Computed values

r²SCAN+rVV10 run on wurtzite Ga₀.₇₅Sc₀.₂₅N with 12.5% La on the cation sublattice, stress-free, single Ga₃₀Sc₁₂La₆N₄₈ special quasirandom structure, collective polarization reversal through the hexagonal-BN-like intermediate finished: volume per cation site (at the transition state) = 25.53 Å³, c/a ratio (at the transition state) = 1.345, calculated band gap (at the transition state) = 1.63 eV
r²SCAN+rVV10 run on N-substituted t-phase Hf₀.₅Zr₀.₅O₂ (space group P42/nmc), 3.12% of anion sites N, 1.56% of O sites vacant for charge compensation, film constrained in plane to the (001) net of the polar phase, biaxially strained by 0%, own lowest-energy orientation, alloy modeled by one Hf₁₆Zr₁₆O₆₁N₂ SQS (remark: the tetragonal cell is distorted, and is tetragonal only on average) finished: volume per cation site = 33.60 Å³, mean in-plane stress (positive if tensile) = 1.2 GPa
r²SCAN+rVV10 run on tetragonal (P42/nmc) HfO₂ with uncompensated O vacancies on 6.25% of the O sites, fully relaxed Hf₃₂O₆₀ supercell (remark: the tetragonal cell is distorted, and is tetragonal only on average) finished: volume per cation site = 32.80 Å³
r²SCAN+rVV10 run on polar orthorhombic (Pca21) ZrO2 with Y on 6.25% of the cation sites and compensating vacancies on 1.56% of the O sites, (111) film at -2% biaxial strain, one quasi-random Zr30Y2O63 cell, lowest unconstrained path found for polarization reversal in 32 formula units finished: volume per cation site (at the transition state) = 33.71 Å³, calculated band gap (at the transition state) = 4.09 eV
r²SCAN+rVV10 run on polar orthorhombic (Pca21) HfO₂ with Al on 6.25% of the cation sites and compensating vacancies on 1.56% of the O sites, film orientation (111), biaxial strain +2%, one Hf₃₀Al₂O₆₃ SQS, switching path: uniform, via tetragonal (remark: the tetragonal structure is distorted) finished: volume per cation site (at the transition state) = 33.53 Å³, calculated band gap (at the transition state) = 4.36 eV
r²SCAN+rVV10 run on antipolar orthorhombic (Pbca) Hf₀.₅Zr₀.₅O₂ doped with 6.25 cat.% Ti, film constrained in plane to the (111) net of the polar phase, biaxially strained by +2%, own lowest-energy orientation, alloy modeled by one Hf₁₅Zr₁₅Ti₂O₆₄ SQS finished: volume per cation site = 33.81 Å³, mean in-plane stress (positive if tensile) = 8.5 GPa
r²SCAN+rVV10 run on Ti-doped wurtzite Al₀.₆₇Sc₀.₃₃N with Ti on 18.8% of cation sites and charge-compensating vacancies on 6.25% of cation sites, zero stress, one Al₂₀Sc₁₆Ti₉N₄₈ special quasirandom structure (SQS) finished: volume per cation site = 22.75 Å³, c/a ratio = 1.301, mean internal parameter u = 0.4656
r²SCAN+rVV10 run on wurtzite AlN with 16.7% Gd on the cation sublattice, (0001)-oriented film at +3% biaxial strain, single Al₄₀Gd₈N₄₈ special quasirandom structure finished: volume per cation site = 23.86 Å³, c/a ratio = 1.500, mean internal parameter u = 0.3959, mean in-plane stress (positive if tensile) = 9.8 GPa
r²SCAN+rVV10 run on In-substituted GaN in the layered hexagonal phase, kept flat, with In at 33.3% cation-site occupancy, zero stress, one Ga₃₂In₁₆N₄₈ special quasirandom structure (SQS) finished: volume per cation site = 24.70 Å³, c/a ratio = 1.404
r²SCAN+rVV10 run on Mg:ZrO₂ in the antipolar Pbca phase, 3.12 cation% Mg, with compensating V_O on 1.56% of O sites, film constrained in plane to the (001) net of the polar phase, biaxially strained by -3%, own lowest-energy orientation, alloy modeled by one Zr₃₁MgO₆₃ SQS finished: volume per cation site = 33.19 Å³, mean in-plane stress (positive if tensile) = -4.0 GPa
r²SCAN+rVV10 run on polar orthorhombic (Pca21) Hf0.5Zr0.5O2 with W on 12.5% of the cation sites and compensating vacancies on 6.25% of the cation sites, stress-free, one quasi-random Zr14Hf12W4O64 cell, lowest unconstrained path found for polarization reversal in 32 formula units (remark: the polar phase is strongly distorted) finished: volume per cation site (at the transition state) = 33.67 Å³, calculated band gap (at the transition state) = 2.73 eV
r²SCAN+rVV10 run on Ge-doped wurtzite Al₀.₆₇Sc₀.₃₃N with Ge on 12.5% of cation sites and charge-compensating vacancies on 4.17% of cation sites, stress-free, single Al₂₄Sc₁₆Ge₆N₄₈ special quasirandom structure, collective polarization reversal through the hexagonal-BN-like intermediate finished: volume per cation site (at the transition state) = 22.07 Å³, c/a ratio (at the transition state) = 1.254, calculated band gap (at the transition state) = 2.25 eV
r²SCAN+rVV10 run on polar orthorhombic (Pca21) ZrO₂ with Gd on 6.25% of the cation sites and compensating vacancies on 1.56% of the O sites, (001)-oriented film at -1% biaxial strain, single Zr₃₀Gd₂O₆₃ special quasirandom structure, lowest unconstrained polarization-switching path found for 32 formula units (remark: 4f levels left out) finished: volume per cation site (at the transition state) = 33.91 Å³, calculated band gap (at the transition state) = 4.31 eV
r²SCAN+rVV10 run on wurtzite AlN in which Zn replaces 2.08% of the cations and O replaces 2.08% of the anions, zero stress, one Al₄₇ZnN₄₇O special quasirandom structure (SQS) finished: volume per cation site = 20.79 Å³, c/a ratio = 1.603, mean internal parameter u = 0.3813
r²SCAN+rVV10 run on AlN (wurtzite, P6_3mc), stress-free, uniform polarization reversal through the layered hexagonal structure finished: volume per cation site (at the transition state) = 19.60 Å³, c/a ratio (at the transition state) = 1.306, calculated band gap (at the transition state) = 3.94 eV
r²SCAN+rVV10 run on cubic zinc-blende AlN with 16.7% of the cations substituted by Ca and 8.33% by Ta, zero stress, one Al₃₆Ca₈Ta₄N₄₈ special quasirandom structure (SQS) finished: volume per cation site = 23.37 Å³
r²SCAN+rVV10 run on tetragonal ZrO₂ in P42/nmc with Al at 3.12% and Gd at 3.12% of the cation sites and O vacancies at 1.56% of the O sites for charge neutrality, zero stress, one Zr₃₀AlGdO₆₃ special quasirandom structure (SQS) finished: volume per cation site = 33.60 Å³
r²SCAN+rVV10 run on ZrO₂ in the polar orthorhombic Pca2_1 structure with Al replacing 3.12% and Y replacing 3.12% of the cations, charge-balanced by vacancies on 1.56% of the O sites, fully relaxed, one Zr₃₀AlYO₆₃ SQS, uniform switching through the tetragonal P4_2/nmc structure finished: volume per cation site (at the transition state) = 34.05 Å³, calculated band gap (at the transition state) = 4.30 eV
r²SCAN+rVV10 run on nonpolar orthorhombic Pbcn polymorph of HfO₂ at an Ce cation fraction of 3.12%, zero stress, one Hf₃₁CeO₆₄ special quasirandom structure (SQS) finished: volume per cation site = 36.61 Å³
r²SCAN+rVV10 run on wurtzite GaN with Ca on 4.17% of the cation sites and Zr on 4.17% of the cation sites, stress-free, one quasi-random Ga44Ca2Zr2N48 cell, lowest unconstrained path found for polarization reversal in 48 formula units finished: volume per cation site (at the transition state) = 23.91 Å³, c/a ratio (at the transition state) = 1.631, calculated band gap (at the transition state) = 1.97 eV
r²SCAN+rVV10 run on polar orthorhombic (Pca21) HfO2, (011) film at -2% biaxial strain finished: volume per cation site = 32.37 Å³, mean polar displacement of the anions from their fluorite sites = 0.297 Å, mean in-plane stress (positive if tensile) = -8.4 GPa
r²SCAN+rVV10 run on polar orthorhombic (Pca21) ZrO₂ with Pr on 6.25% of the cation sites and compensating vacancies on 1.56% of the O sites, zero stress, one Zr₃₀Pr₂O₆₃ special quasirandom structure (SQS) finished: volume per cation site = 34.49 Å³, mean polar displacement of the anions from their fluorite sites = 0.275 Å
r²SCAN+rVV10 run on lutetium-doped zinc blende Ga₀.₇₅Sc₀.₂₅N, 12.5 at.% on the cation sublattice, zero stress, one Ga₃₀Sc₁₂Lu₆N₄₈ special quasirandom structure (SQS) finished: volume per cation site = 25.27 Å³
r²SCAN+rVV10 run on antipolar orthorhombic (Pbca) HfO2 with Ce on 6.25% of the cation sites, clamped to the polar phase's (111) plane at +3% biaxial strain, in its own lowest orientation, one quasi-random Hf30Ce2O64 cell finished: volume per cation site = 34.60 Å³, mean in-plane stress (positive if tensile) = 11.1 GPa
r²SCAN+rVV10 run on HfO₂ in the polar orthorhombic Pca2_1 structure with La replacing 6.25% and Ce replacing 3.12% of the cations, charge-balanced by vacancies on 1.56% of the O sites, fully relaxed at zero stress, one Hf₂₉La₂CeO₆₃ special quasirandom structure, uniform switching path that exchanges the polar and spacer layers (remark: another path to the same state is lower) finished: volume per cation site (at the transition state) = 35.91 Å³, calculated band gap (at the transition state) = 2.42 eV
r²SCAN+rVV10 run on Ga-doped tetragonal (P42/nmc) Hf₀.₅Zr₀.₅O₂ with Ga on 6.25% of cation sites and compensating vacancies on 1.56% of O sites, film constrained in plane to the (111) net of the polar phase, biaxially strained by +3%, own lowest-energy orientation, alloy modeled by one Hf₁₅Zr₁₅Ga₂O₆₃ SQS (remark: the tetragonal cell is distorted, and is tetragonal only on average) finished: volume per cation site = 34.03 Å³, mean in-plane stress (positive if tensile) = 3.8 GPa
r²SCAN+rVV10 run on antipolar Pbca-Hf₀.₅Zr₀.₅O₂ with 3.12% O-site vacancies that are not charge-compensated, zero stress, one Hf₁₆Zr₁₆O₆₂ special quasirandom structure (SQS) finished: volume per cation site = 33.13 Å³
r²SCAN+rVV10 run on In-substituted AlN in the layered hexagonal phase, kept flat, with In at 8.33% cation-site occupancy, +1% biaxial strain relative to the wurtzite phase's (0001) plane, one Al₄₄In₄N₄₈ SQS cell finished: volume per cation site = 19.42 Å³, c/a ratio = 1.408, mean in-plane stress (positive if tensile) = -25.6 GPa
r²SCAN+rVV10 run on wurtzite GaN with 8.33% Gd on the cation sublattice, (0001)-oriented film at +1% biaxial strain, single Ga₄₄Gd₄N₄₈ special quasirandom structure finished: volume per cation site = 23.97 Å³, c/a ratio = 1.587, mean internal parameter u = 0.3821, mean in-plane stress (positive if tensile) = 3.7 GPa
r²SCAN+rVV10 run on polar orthorhombic (Pca21) ZrO2 with Ba on 3.12% of the cation sites and compensating vacancies on 1.56% of the O sites, (001) film at -2% biaxial strain, one quasi-random Zr31BaO63 cell finished: volume per cation site = 33.30 Å³, mean polar displacement of the anions from their fluorite sites = 0.311 Å, mean in-plane stress (positive if tensile) = -9.0 GPa
r²SCAN+rVV10 run on layered hexagonal (held flat) GaN with Li on 2.08% of the cation sites and Zr on 4.17% of the cation sites, stress-free, one quasi-random Ga45Zr2LiN48 cell finished: volume per cation site = 22.46 Å³, c/a ratio = 1.417
r²SCAN+rVV10 run on rock salt-type Ga₀.₇₅Sc₀.₂₅N:B (2.08% of cations), zero stress, one Ga₃₅Sc₁₂BN₄₈ special quasirandom structure (SQS) finished: volume per cation site = 19.77 Å³